Formula & System & Method & Remark & Result \\
\hline
H:Si0.5Ge0.5(100)-(2×1) with both atoms of every dimer singly H-terminated & surface Si atom (bonded to H, Si and Ge, and to C of the adsorbate; 0.1 Å above the adsorbate-free surface's top heavy atom) beside reacted ZnMe2 (split into CH3Zn (on Ge) and CH3 (on Si)), coverage 0.82 per nm² & HSE06 ΔSCF on r2SCAN+rVV10 geometries & its lab check passed, but had no case like this; one random arrangement of the alloy; other products may be lower & Si 2p3/2 core-level binding energy (CLBE, from the surface's pre-adsorption vacuum level, aligned to one measured peak) 104.41 eV; Si 2p3/2 core-level shift with respect to the substrate line 0.41 eV \\
pristine C54 TiSi2(001) & surface Si atom (bonded to Si and 4 Ti, and to Ti of the adsorbate; 0.1 Å below the adsorbate-free surface's top heavy atom; one of 2 alike) beside intact adsorbed TiBr4, coverage 0.64 per nm² & RPBE ΔSCF on r2SCAN+rVV10 geometries & its lab check passed, but had no case like this; the thin slab distorts; the surface is metastable, as it has a lower form; partly dissociated, with a bond stretched by over 18% & Si 2p3/2 binding energy (referenced to the Fermi level, calibrated to one measured line) 99.07 eV; Si 2p3/2 core-level shift with respect to the substrate line -0.01 eV \\
bare β-Si3N4(10-10) & surface Si atom (bonded to 3 N, and to F of the adsorbate; 0.1 Å above the adsorbate-free surface's top heavy atom) beside intact adsorbed HF, coverage 0.76 per nm² & r2SCAN ΔSCF on r2SCAN+rVV10 geometries & its lab check passed, but had no case like this; at best metastable, as a reacted form is lower & Si 2p3/2 core-level binding energy (CLBE, from the surface's pre-adsorption vacuum level, aligned to one measured peak) 108.64 eV; Si 2p3/2 core-level shift with respect to the substrate line 1.25 eV; Si 2p3/2 initial-state shift vs. the substrate line 1.07 eV; screening component of the substrate-referenced silicon 2p3/2 binding-energy shift 0.18 eV \\
amorphous HfO2 with 6.7 F per nm² & Si atom (bonded to 4 Cl) of intact adsorbed SiCl4, coverage 0.84 per nm² & HSE06 ΔSCF on r2SCAN+rVV10 geometries & its lab check passed, but had no case like this; one small patch, and a learned potential made the glass; the surface is metastable, as it has a lower form; at best metastable, as a reacted form is lower & Si 2p3/2 core-level binding energy (CLBE, from the surface's pre-adsorption vacuum level, aligned to one measured peak) 110.17 eV \\
bare a-InGaZnO4 & Si atom (in a molecule with no bond to the surface; bonded to 4 C) of intact adsorbed SiMe4, coverage 0.86 per nm² & r2SCAN ΔSCF on r2SCAN+rVV10 geometries & its lab check passed, but had no case like this; one small patch, and a learned potential made the glass & Si 2p3/2 core-level binding energy (CLBE, from the surface's pre-adsorption vacuum level, aligned to one measured peak) 106.19 eV \\
pristine TiN (100) facet & Si atom (in C4H12NSi; bonded to 2 H and N, and to N of the surface) of the adsorbed product of the step SiH2(NEt2)2 → SiH2(NEt2)* + NEt2*, coverage 0.86 per nm² & r2SCAN ΔSCF on r2SCAN+rVV10 geometries & its lab check passed, but had no case like this; the program warned about the relaxation's electronic state; the product may have lower forms; the hole is probably overscreened in this small cell & Si 2p3/2 binding energy (referenced to the Fermi level, calibrated to one measured line) 102.05 eV \\
clean β-Ga2O3(010) slab & Si atom (in C6H16NSi; bonded to 2 H and N, and to 2 O of the surface) of reacted SiH3(NiPr2) (split into C6H16NSi (on Ga and O) and H (on Ga)), coverage 0.73 per nm² & PBEsol ΔSCF on r2SCAN+rVV10 geometries & its lab check passed, but had no case like this; the surface is metastable, as it has a lower form; other products may be lower & Si 2p3/2 core-level binding energy (CLBE, from the surface's pre-adsorption vacuum level, aligned to one measured peak) 107.76 eV \\
a-SiO2 with CH3 bonded to surface Si at 4.1 groups/nm² & surface Si atom (bonded to 2 O and C, and to N of the adsorbate; 1.5 Å below the adsorbate-free surface's top heavy atom) beside adsorbed atomic N, coverage 0.69 per nm² & HSE06 ΔSCF on r2SCAN+rVV10 geometries & its lab check passed, but had no case like this; one small patch, and a learned potential made the glass; at best metastable, as a reacted form is lower; a bond of the surface opens & Si 2p3/2 core-level binding energy (CLBE, from the surface's pre-adsorption vacuum level, aligned to one measured peak) 107.04 eV; Si 2p3/2 core-level shift with respect to the substrate line -1.07 eV \\
bare cubic TaN(100), distorted & Si atom (bonded to 2 H and 2 N, and to N of the surface) of intact adsorbed SiH2(NEt2)2, coverage 0.65 per nm² & PBEsol ΔSCF on r2SCAN+rVV10 geometries & its lab check passed, but had no case like this; the thin slab distorts; the surface is metastable, as it has a lower form; the slab is probably too thin, so it may be 0.4 eV off & Si 2p3/2 binding energy (referenced to the Fermi level, calibrated to one measured line) 102.03 eV \\
bare (111) slab of bixbyite-phase In2O3 & Si atom (bonded to N and 3 C) of intact adsorbed SiMe3(NMe2), coverage 0.56 per nm² & HSE06 ΔSCF on r2SCAN+rVV10 geometries & its lab check passed, but had no case like this & Si 2p3/2 core-level binding energy (CLBE, from the surface's pre-adsorption vacuum level, aligned to one measured peak) 106.33 eV \\
chlorine-passivated Si(111) surface with one Cl per outermost Si atom & surface Si atom (bonded to 3 Si, and to F of the adsorbate; 1.3 Å below the adsorbate-free surface's top heavy atom) beside reacted F2 (split into 2 × F (on Si)), coverage 0.87 per nm² & HSE06 ΔSCF on r2SCAN+rVV10 geometries & other products may be lower & Si 2p3/2 core-level binding energy (CLBE, from the surface's pre-adsorption vacuum level, aligned to one measured peak) 105.96 eV; Si 2p3/2 core-level shift with respect to the substrate line 0.73 eV \\
bare CoSi2(111), ending in a Si-Co-Si trilayer & surface Si atom (bonded to 3 Co and 2 Si, and to Cl and W of the adsorbate; 0.1 Å below the adsorbate-free surface's top heavy atom) beside intact adsorbed WOCl4, coverage 0.91 per nm² & RPBE ΔSCF on r2SCAN+rVV10 geometries & its lab check passed, but had no case like this; partly dissociated, with a bond stretched by over 18%; at best metastable, as a reacted form is lower & Si 2p3/2 binding energy (referenced to the Fermi level, calibrated to one measured line) 99.33 eV; Si 2p3/2 core-level shift with respect to the substrate line -0.17 eV \\
GaN(10-10), with one F on each top Ga and one H on each top N & Si atom (in C3H9Si; bonded to 3 C, and to F of the surface) of reacted SiMe3Cl (split into C3H9FSi (with F from the slab, with no bond to the surface) and Cl (on Ga)), coverage 1.01 per nm² & r2SCAN ΔSCF on r2SCAN+rVV10 geometries & its lab check passed, but had no case like this; other products may be lower & Si 2p3/2 core-level binding energy (CLBE, from the surface's pre-adsorption vacuum level, aligned to one measured peak) 107.00 eV \\
bare a-Al2O3 & Si atom (in ClH2Si; bonded to 2 H and Cl, and to O of the surface) of reacted SiH2Cl2 (split into ClH2Si (on O) and Cl (on Al)), coverage 0.90 per nm² & r2SCAN ΔSCF on r2SCAN+rVV10 geometries & its lab check passed, but had no case like this; one small patch, and a learned potential made the glass; other products may be lower & Si 2p3/2 core-level binding energy (CLBE, from the surface's pre-adsorption vacuum level, aligned to one measured peak) 108.16 eV \\